We ran r2SCAN+rVV10 on Bi$_{4}$CaCd$_{2}$Mg$_{3}$ [C2/m, #12] and found that its net moment is 0.00 μB per atom. When AsCd [Pbca, #61] is calculated with DFT (r2SCAN), the net moment is 0.00 μB per atom. When AlNiSi [P-62m, #189] is calculated with DFT (r2SCAN), the energy of formation is -0.37 eV per atom. We ran DFT (r2SCAN) on CoGeRh [Pnma, #62] (spin-restricted) and found that its energy of formation is -0.15 eV per atom. We ran r2SCAN+U on CrDyO$_{3}$ [R3c, #161] (remark: 4f moments left out) and found that its largest atomic moment is 2.37 μB, its magnetisation is 0.00 T and its lead of parallel spins over the best other order is -31 meV per magnetic atom. Measurements on CrDyO3 (Pnma) find an ordered moment of 9.6 μB (for Dy, 1.5 K). When PbSi$_{3}$Tl$_{5}$ [P2$_{1}$/m, #11] is calculated with DFT (r2SCAN), the energy of formation is 0.03 eV per atom. When Cr$_{3}$Sn$_{5}$Y$_{2}$ [Cmcm, #63] is calculated with DFT (r2SCAN), the energy of formation is -0.36 eV per atom. We ran DFT (r2SCAN) on KGd4H3Br8 [Pmm2] and found that its energy of formation is -1.71 eV per atom. When BCCrV [Cmcm, #63] is calculated with DFT (r2SCAN), the energy of formation is -0.53 eV per atom. When B$_{3}$CsN$_{6}$Ra$_{4}$ [Im-3m, #229] is calculated with r2SCAN, harmonic, the lowest optical phonon at Γ (negative if imaginary) by r2SCAN is -9 cm⁻¹, the highest phonon at Γ without the LO shift by r2SCAN is 1661 cm⁻¹, the lowest phonon among the waves that double the cell (negative if imaginary) by r2SCAN is -67 cm⁻¹, the most imaginary phonon (negative, or 0 if there is none) by r2SCAN is -67 cm⁻¹ and the top of the phonon spectrum by r2SCAN is 1710 cm⁻¹. When Cu3GaO6 [R3] is calculated with r2SCAN+rVV10, the largest atomic moment is 0.97 μB, the magnetisation is 0.25 T and the lead of parallel spins over the best other order is -81 meV per magnetic atom. When AlAs$_{3}$Mn$_{3}$ [Cm, #8] is calculated with DFT (r2SCAN), the energy of formation is -0.41 eV per atom. We ran DFT (PBEsol) on Co$_{6}$Sb$_{7}$Sc$_{2}$V$_{5}$ [I-4m2, #119] and found that its shear modulus is 57 GPa and its Young's modulus is 150 GPa. When Li6Nb4Mn5H30 [I4] is calculated with DFT (r2SCAN) (remark: the magnetic order is undecided), the largest atomic moment is 0.39 μB, the magnetisation is 0.04 T and the lead of parallel spins over the best other order is 3 meV per magnetic atom. When F$_{6}$FeO$_{6}$Ta$_{2}$W [R-3, #148] is calculated with r2SCAN+U+rVV10, the calculated band gap is 0.94 eV. We ran hybrid DFT (HSE06) on CsNa7S20 [P21/c] and found that its calculated band gap is 2.82 eV.